amorphous oxide of In and Ga in the atomic ratio 1:1, O atom (bonded to 3 In and 1 Ga; 3.49 Å from the defect) at interstitial H (charge -1; as a hydroxyl; nearest metals Ga at 2.3 Å, Ga at 2.6 Å, In at 2.6 Å, Ga at 2.6 Å and In at 2.7 Å) / r2SCAN (remark: not checked against measurements; a learned potential made the glass; metals trap two of the electrons, and in HSE06 such forms are almost never as stable as charge +1; includes a lasting rearrangement of the glass; without the cell's charged background, about 0.2 eV higher per unit of positive charge; with the core hole its sign may differ) / initial-state O 1s core-level binding energy shift relative to the O average in the defect-free film: -0.20 eV / O 1s binding energy shift in the initial-state approximation, relative to the same atom without the defect: 0.34 eV
the aqueous cleavage of the Si-H bond of Si(OSiH3)(SiH3)2-H (a cluster model of silicon's native oxide) by OH⁻ with N(CH3)4⁺, 3 further explicit waters, etchant at 1 mol/L, its parts already together, associative path / ωB97M-V/SMD//B3LYP-D4 (remark: this method missed its lab check; rough, as its top isn't a saddle) / ΔG‡ at 25 °C (maximum rise in G from the reactants or any prior minimum): 34.9 kJ mol⁻¹ / log10(k_Eyring/s⁻¹) per bond at 25 °C with 1 mol/L pre-associated etchant: 6.7
clean monoclinic ZrO2(-111) surface, surface O atom (bonded to 2 Zr, and to Si of the adsorbate; level with the adsorbate-free surface's top heavy atom) beside intact adsorbed trisilylamine, coverage 0.75 per nm² / r²SCAN on r²SCAN+rVV10 geometries (remark: at best metastable, as a reacted form is lower) / initial-state Bader charge of O (no core hole): -1.45 e / net Bader charge of the core-ionized oxygen atom, core-hole charge included: -0.88 e
clean Cu(111) surface after addition of 4.6 S/nm², recoil ejection of S from the surface, kick along the outward normal to the S atom, which has 3 S-Cu bonds to the surface and is outermost, 0.66 nm² cell at 0 K, one trajectory after a recoil of 4.938 eV / r²SCAN molecular dynamics / surface-normal KE of S (t = 9.9 fs): 3.82 eV / surface-normal KE of S (t = 22.65 fs): 1.99 eV / surface-normal KE of S (t = 41.25 fs): 0.87 eV / surface-normal KE of S (t = 66.42 fs): 0.39 eV / surface-normal KE of S (t = 108.89 fs): 0.14 eV
sapphire (Al2O3), V_O–N_O center, net spin 1 μB at charge +2 and 0 μB at charge +1, in a metastable form at charge +2 / DD-r²SCAN / generalized coordinate change ΔQ, charge states +2/+1: 1.68 amu^½ Å / maximum ionic displacement between the +2 and +1 charge states: 0.15 Å
Co2Si (space group #62), randomly located oxygen interstitial defects (O_i), 3.1 per 100 lattice sites, begun with parallel moments / r²SCAN on PBEsol geometries (remark: any ferromagnetism of this host is weak, and may not be real; this functional tends to overestimate metals' moments) / mean absolute local magnetic moment: 0.57 μB / maximum magnitude of the on-site magnetic moment: 1.51 μB
gas-phase ligand exchange between Sn(CH3)4 and AlCl3 to form Sn(CH3)3Cl and Al(CH3)Cl2 / PBE0-D3(BJ)//ωB97X-D3(BJ) (remark: not checked against measurements) / molar reaction enthalpy Δ_rH at T = 298 K: 5.5 kJ mol⁻¹
pristine Ni(111), ordered monolayer of the phosphonic acid C6H7O3P (R-PO(OH)2 → RPO3* + H2, R = phenyl), 4.81 molecules per nm², 2 per cell / rev-vdW-DF2 (remark: this kind of calculation missed its lab check) / adlayer thickness from the outermost atom of the uncoated surface to that of the adsorbates, disregarding hydrogen: 6.8 Å
tetragonal GeO2, Hg_Ge, net spin 2 μB at charge 0 and 1 μB at charge -1 / r2SCAN (remark: such energies were too low in their lab check) / E_em^vert (e⁻ capture, initial q = 0): 0.70 eV / vertical optical ionization energy, electron to the conduction band, initial charge state -1: 2.20 eV / vertical luminescence energy for valence-band hole capture, initial defect charge -1: 0.30 eV / Franck-Condon photoionization energy for hole release from charge 0: 1.80 eV
Au2Ca (space group #74), averaged over orientations, single crystal with fully diffuse surfaces / RPBE + a Boltzmann size-effect model (remark: not checked against measurements; its bulk resistivity comes from a calculation that missed its lab check) / ρ_film (5 nm, 295 K): 33.8 micro-ohm cm / ρ_film (10 nm, 295 K): 25.4 micro-ohm cm / ρ_film (20 nm, 295 K): 20.9 micro-ohm cm / ρ_film (50 nm, 295 K): 18.3 micro-ohm cm
a Si dangling bond (backed by two Si and one Ge) near the interface of HfO2/SiO2 on Si0.75Ge0.25(001) strained to Si, 0.4 Å into the Si0.75Ge0.25 from interface 1, the upper (001) face of Si0.75Ge0.25 against SiO2, total charge 0, reaction: Si-H + H2O → Si-OH + H2 / r²SCAN+rVV10 + transition-state theory with a kT/h prefactor (remark: one path at one site in one model; more than one step, with one saddle converged; not checked against measurements) / lg(k_f/s⁻¹), ZPE-corrected, at 125 °C: -22.8 / lg(k_f/s⁻¹), ZPE-corrected, at 400 °C: -8.0
CCHCH2CHCCH2CH2CO/Pt(111) / rev-vdW-DF2 (remark: this method missed its lab check) / formation energy referenced to gas-phase CH4, H2O and H2: 6.96 eV
alpha-CaF2, La_Ca, net spin 0 μB at charge -1 and 1 μB at charge -2 / DD-r²SCAN (remark: such values missed their lab check) / ΔE_rel at q = -1, initial geometry q = -2: 1.12 eV / mean number of phonons emitted (Huang–Rhys factor) on relaxing in charge state -1 from the charge -2 geometry: 23 / effective phonon energy ħΩ in charge state -1, along the -1/-2 configuration coordinate: 43 meV / ΔE_rel at q = -2, initial geometry q = -1: 1.10 eV / mean number of phonons emitted (Huang–Rhys factor) on relaxing in charge state -2 from the charge -1 geometry: 22 / effective phonon energy ħΩ in charge state -2, along the -1/-2 configuration coordinate: 42 meV
diamond cubic Si (space group #227), Se_Si–S_Si center, charge +1, spin 1/2, about C3v symmetry, nucleus: Si with 3 Si at 2.33 to 2.35 Å and 1 Se at 2.41 Å, 4.77 Å from the atom with the most spin, mean of 3 alike / DD-PBE0 on HSE06 geometries (remark: probably depends on the cell's size; sensitive to the k-mesh; the isotropic part lacks core polarization) / A_iso(²⁹Si): -10.6 MHz / ²⁹Si dipolar hyperfine coupling T (A∥ = a_iso + 2T): -4.49 MHz
[Mo(OH)4(H2O)2](aq) + C3H4O4 ⇌ [MoO(C3H2O4)(H2O)3](aq) + 2 H2O, ligand, in any protonation state: malonate / LC-ωPBE-D3(BJ)/SMD//B3LYP-D4 with no outer waters (remark: not checked against measurements, and ωB97M-V/SMD's mean absolute error on binding constants is 9.3 log units) / log_10 K (25 °C): 9.1
Zr diffusion along the coincidence interface of Cu(111) with C-terminated 3C-SiC(-1-1-1), matched at 13:9 surface cells, rotated by 13.9°, SiC strained by -1.4% and -1.4% / RPBE (remark: the same calculation in r2SCAN missed its lab check; an idealized interface) / energy of substitutional Zr above the most favourable Zr configuration there: 0.00 eV / E(Zr_Cu + V_Cu pair) − E(most stable Zr state there): 0.08 eV